DFT results

With r²SCAN+D3(BJ), we obtain for samarium disulfide (space group Pbcm, orthorhombic) a magnetization M of 1.58 Bohr magnetons per atom.

Calculations on AuIrF6 (space group R-3, rhombohedral) with DFT-LDA yield a magnetization M of 0.00 Bohr magnetons per atom.

Calculations on C14H24N2NiO15P4 (space group C2/c, monoclinic) (P = 2 GPa) with LDA+U yield a magnetization M of 0.03 Bohr magnetons per atom.

Calculations on Ni2Pt2Fe3Mn3 (space group P4mm, tetragonal) (P = 1.5 GPa) with GAM yield a magnetization M of 2.16 Bohr magnetons per atom.

Calculations on CoFe2B2 (space group Immm, orthorhombic) (P = 10 GPa) with r2SCAN meta-GGA yield a magnetization M of 1.01 Bohr magnetons per atom.

Calculations on Pt3Fe5Mn2 (space group P2/m, monoclinic) (in the Mn2Fe5Ni3 lattice) with rev-vdW-DF2 yield a magnetization M of 0.41 Bohr magnetons per atom.

With HSE06 hybrid DFT, we obtain for Au3Co3Fe (space group Cm, monoclinic) (ε_[100] = -1.5%, uniaxial) a magnetization M of 1.30 Bohr magnetons per atom.

With MGGAC, we obtain for MnCa2Se3 (space group Cmcm, orthorhombic) (alternating spin-up and spin-down (001) planes) a magnetization M of 0.00 Bohr magnetons per atom.

With GGA-PBEsol, we obtain for Pt6Rh2CoSc3 (space group C2/m, monoclinic) (-2.4% (001) biaxial strain) a magnetization M of 0.13 Bohr magnetons per atom.

With r2SCAN meta-GGA, we obtain for Co6FeMn5 (space group Cmmm, orthorhombic) a magnetization M of 2.11 Bohr magnetons per atom.

Calculations on Cs4RhO4 (space group C2/m) with HSE06 hybrid DFT yield a magnetization M of 0.33 Bohr magnetons per atom.

With HSE06 hybrid DFT, we obtain for potassium hypochromate (space group I-42m, tetragonal) a magnetization M of 0.12 Bohr magnetons per atom.

Calculations on V10SrO15 (space group Cmce, orthorhombic) (ε_[010] = +2%, uniaxial) with HSE06 hybrid DFT (remark: doubtful) yield a magnetization M of 0.23 Bohr magnetons per atom.

With r2SCAN meta-GGA, we obtain for SbNiO3 (space group Pnma, orthorhombic) (remark: not the ground state) a magnetization M of 0.37 Bohr magnetons per atom.

Calculations on CoCuRu (space group P3m1, trigonal) with r2SCAN meta-GGA yield a magnetization M of 0.61 Bohr magnetons per atom.

Calculations on NiRuCo4 (space group P-6m2, hexagonal) with r²SCAN+SOC yield a magnetization M of 1.27 Bohr magnetons per atom.

With r²SCAN+rVV10, we obtain for InAgAuCo (space group I-4m2, tetragonal) a magnetization M of 0.00 Bohr magnetons per atom.

With r2SCAN meta-GGA, we obtain for iron antimonate (space group I4_1md, tetragonal) a magnetization M of 0.00 Bohr magnetons per atom.

With r2SCAN meta-GGA, we obtain for MnSr3N3 (space group P6_3/m, hexagonal) (+1% (0001) biaxial strain) a magnetization M of 0.17 Bohr magnetons per atom.

Calculations on NbMn3Ga2C2 (space group P3m1) (spins alternating (11-20) planes) with r2SCAN meta-GGA yield a magnetization M of 0.00 Bohr magnetons per atom.

Calculations on NiPdPt2Fe2 (space group P4mm, tetragonal) with BLYP yield a magnetization M of 1.24 Bohr magnetons per atom.

With AM05, we obtain for Al2Fe6O (space group Fm-3m, cubic) (120° spin structure) a magnetization M of 0.00 Bohr magnetons per atom.

Calculations on Ga2Co2Se5 (space group P-3m1, trigonal) (P = 3 GPa) with rVV10 yield a magnetization M of 0.22 Bohr magnetons per atom.

Calculations on Ni4ZrSb (space group F-43m, cubic) (+2.4% biaxial strain in (001), no Poisson relaxation) with HSE03 yield a magnetization M of 0.21 Bohr magnetons per atom.

With LDA (VWN), we obtain for FeGeOS (space group P4/nmm, tetragonal) a magnetization M of 0.83 Bohr magnetons per atom.

Calculations on copper thiochromite (space group I4_1/amd, tetragonal) (-2% (001) biaxial strain) with GGA-PBEsol yield a magnetization M of 0.72 Bohr magnetons per atom. Experimentally, unstrained CuCr2S4 (normal spinel, Fd-3m) has a saturation moment per atom of 0.654 μB.

With GGA-PBEsol, we obtain for Al2FeSc (space group Cmcm, orthorhombic) (ferromagnetic configuration) a magnetization M of 0.00 Bohr magnetons per atom.

With rev-vdW-DF2, we obtain for Cr2Te2BrI (space group Pmm2, orthorhombic) (alternating spin-up and spin-down (010) planes) a magnetization M of 0.01 Bohr magnetons per atom.

Calculations on Co2NiSn (space group P4/mmm) with WC yield a magnetization M of 0.52 Bohr magnetons per atom.

Calculations on FeScBa2O6 (space group P4/mmm, tetragonal) (↑↑↓ spin order) with HSE06 hybrid DFT yield a magnetization M of 0.15 Bohr magnetons per atom.

Calculations on Mn2RuZnC (space group P4/mmm) (on the lattice of Mn2CoZnC) with GGA-PBEsol yield a magnetization M of 0.75 Bohr magnetons per atom.

With r2SCAN meta-GGA, we obtain for Ag2MnSnS4 (space group I-4) a magnetization M of 0.00 Bohr magnetons per atom.